Computed values

tetragonal (P42/nmc) Hf0.5Zr0.5O2 with Sc on 6.25% of the cation sites and compensating vacancies on 1.56% of the O sites, clamped to the polar phase's (001) plane at -3% biaxial strain, in its own lowest orientation, one quasi-random Hf15Zr15Sc2O63 cell by r2SCAN meta-GGA (remark: not checked against measurements) → shortest edge of the pseudocubic cell 4.899 Å, middle edge of the pseudocubic cell 5.099 Å, longest edge of the pseudocubic cell 5.233 Å
monoclinic (P21/c) Hf0.5Zr0.5O2 with Ba on 3.12% of the cation sites and compensating vacancies on 1.56% of the O sites, clamped to the polar phase's (111) plane at +2% biaxial strain, in its own lowest orientation, one quasi-random Zr16Hf15BaO63 cell by r2SCAN meta-GGA (remark: not checked against measurements) → shortest edge of the pseudocubic cell 4.981 Å, middle edge of the pseudocubic cell 5.160 Å, longest edge of the pseudocubic cell 5.341 Å
monoclinic (P21/c) Hf0.5Zr0.5O2 with Al on 6.25% of the cation sites and compensating vacancies on 1.56% of the O sites, clamped to the polar phase's (001) plane at -1% biaxial strain, in its own lowest orientation, one quasi-random Hf15Zr15Al2O63 cell by r2SCAN meta-GGA (remark: not checked against measurements) → shortest edge of the pseudocubic cell 4.980 Å, middle edge of the pseudocubic cell 5.208 Å, longest edge of the pseudocubic cell 5.325 Å
antipolar orthorhombic (Pbca) HfO2 with Si on 6.25% of the cation sites, with the dopants filling adjacent cation planes in turn, normal to the polar phase's b axis, stress-free, Hf30Si2O64 cell by DFT-LDA (remark: not checked against measurements) → shortest edge of the pseudocubic cell 4.935 Å, middle edge of the pseudocubic cell 4.991 Å, longest edge of the pseudocubic cell 5.142 Å
tetragonal (P42/nmc) ZrO2 with Y on 6.25% of the cation sites and Ta on 6.25% of the cation sites, clamped to the polar phase's (001) plane at 0% biaxial strain, in its own lowest orientation, one quasi-random Zr28Y2Ta2O64 cell by r2SCAN meta-GGA (remark: not checked against measurements) → shortest edge of the pseudocubic cell 5.080 Å, middle edge of the pseudocubic cell 5.108 Å, longest edge of the pseudocubic cell 5.290 Å
polar orthorhombic (Pca21) HfO2 with Ca on 3.12% of the cation sites and compensating vacancies on 1.56% of the O sites, -3% biaxial strain relative to the polar phase's (001) plane, lowest-energy orientation for this phase, one Hf31CaO63 SQS cell by r2SCAN+rVV10 (remark: not checked against measurements) → shortest edge of the pseudocubic cell 4.871 Å, middle edge of the pseudocubic cell 5.078 Å, longest edge of the pseudocubic cell 5.294 Å
monoclinic P21/c HfO2 with 3.12% anion-site N doping and 1.56% of O sites vacant for charge compensation, Hf32O61N2 supercell in its lowest-energy orientation, clamped to the -2% biaxially strained (111) plane of the polar phase by DFT-LDA (remark: not checked against measurements; the monoclinic phase is strongly distorted) → shortest edge of the pseudocubic cell 4.987 Å, middle edge of the pseudocubic cell 5.095 Å, longest edge of the pseudocubic cell 5.278 Å
non-polar orthorhombic (Pbcn) HfO2 with uncompensated vacancies on 1.56% of the O sites, Hf32O63 supercell, cell shape and volume relaxed to zero stress by DFT (PBEsol) (remark: not checked against measurements) → shortest edge of the pseudocubic cell 4.914 Å, middle edge of the pseudocubic cell 5.191 Å, longest edge of the pseudocubic cell 5.695 Å
Y,Mo co-doped antipolar orthorhombic Pbca ZrO2 with 12.5% Y and 6.25% Mo on the cation sites, zero stress, one Zr26Y4Mo2O64 special quasirandom structure (SQS) by DFT-LDA (remark: not checked against measurements) → shortest edge of the pseudocubic cell 5.014 Å, middle edge of the pseudocubic cell 5.053 Å, longest edge of the pseudocubic cell 5.226 Å
tetragonal (P42/nmc) ZrO2 with Ge on 6.25% of the cation sites, clamped to the polar phase's (111) plane at +2% biaxial strain, in its own lowest orientation, one quasi-random Zr30Ge2O64 cell by r2SCAN+rVV10 (remark: not checked against measurements; the tetragonal cell is distorted, and is tetragonal only on average) → shortest edge of the pseudocubic cell 5.090 Å, middle edge of the pseudocubic cell 5.120 Å, longest edge of the pseudocubic cell 5.253 Å
tetragonal ZrO2 in P42/nmc with La at 6.25% and Ge at 3.12% of the cation sites and O vacancies at 1.56% of the O sites for charge neutrality, zero stress, one Zr29La2GeO63 special quasirandom structure (SQS) by DFT-LDA (remark: not checked against measurements) → shortest edge of the pseudocubic cell 5.071 Å, middle edge of the pseudocubic cell 5.076 Å, longest edge of the pseudocubic cell 5.126 Å
m-HfO2 (space group P21/c) with substitutional Al at 6.25% and Ti at 3.12% of cation sites plus charge-compensating vacancies at 1.56% of O sites, zero stress, one Hf29Al2TiO63 special quasirandom structure (SQS) by r2SCAN+rVV10 (remark: not checked against measurements) → shortest edge of the pseudocubic cell 5.087 Å, middle edge of the pseudocubic cell 5.121 Å, longest edge of the pseudocubic cell 5.284 Å
tetragonal (P42/nmc) HfO2, clamped to the polar phase's (001) plane at -3% biaxial strain, in its own lowest orientation by r2SCAN+rVV10 (remark: not checked against measurements) → shortest edge of the pseudocubic cell 4.868 Å, middle edge of the pseudocubic cell 5.074 Å, longest edge of the pseudocubic cell 5.224 Å
monoclinic P21/c ZrO2 with 6.25% cation-site La doping and 1.56% of O sites vacant for charge compensation, -1% biaxial strain relative to the polar phase's (001) plane, lowest-energy orientation for this phase, one Zr30La2O63 SQS cell by r2SCAN meta-GGA (remark: not checked against measurements) → shortest edge of the pseudocubic cell 5.048 Å, middle edge of the pseudocubic cell 5.264 Å, longest edge of the pseudocubic cell 5.368 Å
antipolar Pbca ZrO2 co-doped with 12.5% Y and 6.25% Ti on the cation sublattice and charge-compensated by 3.12% vacancies on the O sublattice, zero stress, one Zr26Y4Ti2O62 special quasirandom structure (SQS) by r2SCAN+rVV10 (remark: not checked against measurements) → shortest edge of the pseudocubic cell 5.066 Å, middle edge of the pseudocubic cell 5.126 Å, longest edge of the pseudocubic cell 5.261 Å
m-Hf0.5Zr0.5O2 (space group P21/c) with substitutional La at 6.25% and Sc at 6.25% of cation sites plus charge-compensating vacancies at 3.12% of O sites, zero stress, one Hf14Zr14La2Sc2O62 special quasirandom structure (SQS) by HSE06 hybrid DFT (remark: not checked against measurements) → shortest edge of the pseudocubic cell 5.178 Å, middle edge of the pseudocubic cell 5.209 Å, longest edge of the pseudocubic cell 5.313 Å
cation–anion co-doped tetragonal ZrO2 (P42/nmc) with La on 3.12% of cation sites and Cl on 1.56% of anion sites, zero stress, one Zr31LaO63Cl special quasirandom structure (SQS) by DFT-LDA (remark: not checked against measurements; the tetragonal cell is distorted, and is tetragonal only on average) → shortest edge of the pseudocubic cell 5.074 Å, middle edge of the pseudocubic cell 5.085 Å, longest edge of the pseudocubic cell 5.166 Å
monoclinic (P21/c) Hf0.5Zr0.5O2, clamped to the polar phase's (001) plane at -1% biaxial strain, in its own lowest orientation, one quasi-random Hf16Zr16O64 cell by r2SCAN+rVV10 (remark: not checked against measurements) → shortest edge of the pseudocubic cell 4.989 Å, middle edge of the pseudocubic cell 5.198 Å, longest edge of the pseudocubic cell 5.301 Å
non-polar orthorhombic Hf0.75Zr0.25O2 (space group Pbcn), zero stress, one Hf24Zr8O64 special quasirandom structure (SQS) by DFT-LDA → shortest edge of the pseudocubic cell 4.907 Å, middle edge of the pseudocubic cell 5.146 Å, longest edge of the pseudocubic cell 5.629 Å
Si:HfO2 (monoclinic P21/c, 12.5% cation substitution, adjacent cation planes ⊥ polar-phase a axis filled in sequence), Hf28Si4O64 supercell, cell shape and volume relaxed to zero stress by DFT (PBEsol) (remark: not checked against measurements) → shortest edge of the pseudocubic cell 5.071 Å, middle edge of the pseudocubic cell 5.104 Å, longest edge of the pseudocubic cell 5.277 Å
P42/nmc-phase HfO2 whose cation sites are 3.12% Sr and whose O sites are 1.56% vacant, the vacancies compensating the dopant, +2% biaxial strain relative to the polar phase's (111) plane, lowest-energy orientation for this phase, one Hf31SrO63 SQS cell by r2SCAN+rVV10 (remark: not checked against measurements; the tetragonal cell is distorted, and is tetragonal only on average) → shortest edge of the pseudocubic cell 5.085 Å, middle edge of the pseudocubic cell 5.098 Å, longest edge of the pseudocubic cell 5.220 Å
monoclinic (P21/c) HfO2 with Ta on 12.5% of cation sites and N on 6.25% of anion sites, zero stress, one Hf28Ta4O60N4 special quasirandom structure (SQS) by HSE06 hybrid DFT (remark: not checked against measurements) → shortest edge of the pseudocubic cell 5.107 Å, middle edge of the pseudocubic cell 5.151 Å, longest edge of the pseudocubic cell 5.294 Å
monoclinic P21/c Hf0.5Zr0.5O2 with 6.25% cation-site Mg doping and 3.12% of O sites vacant for charge compensation, +2% biaxial strain relative to the polar phase's (001) plane, lowest-energy orientation for this phase, one Hf15Zr15Mg2O62 SQS cell by DFT-LDA (remark: not checked against measurements) → shortest edge of the pseudocubic cell 5.081 Å, middle edge of the pseudocubic cell 5.102 Å, longest edge of the pseudocubic cell 5.270 Å
m-HfO2 (space group P21/c) with substitutional Al at 3.12% and Gd at 3.12% of cation sites plus charge-compensating vacancies at 1.56% of O sites, zero stress, one Hf30AlGdO63 special quasirandom structure (SQS) by r2SCAN meta-GGA (remark: not checked against measurements) → shortest edge of the pseudocubic cell 5.126 Å, middle edge of the pseudocubic cell 5.182 Å, longest edge of the pseudocubic cell 5.282 Å